Computed values

formula  space group  system  functional  remark  formation energy [eV/atom]  measured
Hf2Zr2C3  R3m  -  PET-MAD-S 1.6 (machine-learned potential)  -  -0.92  -
TiVC2  R-3m  -  SevenNet-l3i5 (machine-learned potential)  -  -0.70  -
TlSrI3  Cmcm  -  PET-MAD-S 1.6 (machine-learned potential)  -  -1.64  -
Al2AsBi  R3m  -  PET-MAD-S 1.6 (machine-learned potential)  -  -0.23  -
Be3La2As2P2  Amm2  -  AM05  doubtful: it includes the strain energy of another functional's geometry  -0.57  -
WMoS3Se  Cm  sheet, 1 layer  r²SCAN+D3(BJ)  -  -0.85  -
MgZn3S2Se2  Fmm2  -  PBE+D3(BJ)  -  -0.90  -
MgCd2Zn3O6  P31m  -  SevenNet-0 (machine-learned potential)  -  -1.50  -
BaSrZrTiO6  Pmmm  -  PBEsol  -  -3.30  -
Sn3GeSi8  Cm  -  PBE  doubtful: it includes the strain energy of another functional's geometry  0.14  -
Sc4In2O9  Cm  -  PBE  doubtful: it includes the strain energy of another functional's geometry  -2.85  -
Ga4Te2SeS  -  sheet  PET-OMAD-S (machine-learned potential)  -  -0.43  -
InGaAsBi  R3m  -  PBE+D3  doubtful: it includes the strain energy of another functional's geometry  -0.03  -
δ-TiN  -  -  PBE  -  -1.74  formation enthalpy = -336.2 kJ/mol (B1, 298 K)
Ti2SiGe  C2/m  -  LDA  doubtful: it includes the strain energy of another functional's geometry  -0.59  -
MoReS4  Pmma  sheet, 1 layer  PET-OMAD-S (machine-learned potential)  doubtful: it includes the strain energy of another functional's geometry  -0.68  -
rutile (TiO2)  -  -  RPBE  doubtful: it includes the strain energy of another functional's geometry  -2.77  formation enthalpy = -945 kJ/mol (rutile, 298 K)
In2NP  P3m1  -  PET-OMat-S (machine-learned potential)  -  0.07  -
Na4Se5S  Cm  -  PET-OMat-S+D3(BJ) (machine-learned potential)  -  -0.69  -
CuAu3Ag2Sn2  Pn-3m  -  PBEsol  -  -0.02  -
SnSiO4  C2  -  RPBE+D3  -  -1.96  -
Ga4P2NAs  Ima2  -  PBE  doubtful: it includes the strain energy of another functional's geometry  -0.25  -
Ti5VO10  Amm2  -  PBE  doubtful: it includes the strain energy of another functional's geometry  -2.84  -
Mg3Ag5  C222  -  PET-OMAD-S (machine-learned potential)  -  -0.19  -
PdNiSn2  Pmn21  -  PBE  doubtful: it includes the strain energy of another functional's geometry  -0.17  -
ScInGa2O6  Cm  -  PBEsol  -  -2.21  -
Al2GaSe2S  -  sheet  PBE  -  -0.73  -
LaAlRu  Imma  -  r2SCAN  doubtful: it includes the strain energy of another functional's geometry  -0.49  -
Y2CN3Br  Cmmm  -  LDA  doubtful: it includes the strain energy of another functional's geometry  -1.59  -
Lu2TaNbO8  I-4m2  -  PBEsol  -  -3.14  -
LiSrSbS3  P21/c  -  r2SCAN  doubtful: it includes the strain energy of another functional's geometry  -1.36  -
YAl3O6  R3  -  PBEsol  doubtful: it includes the strain energy of another functional's geometry  -3.14  -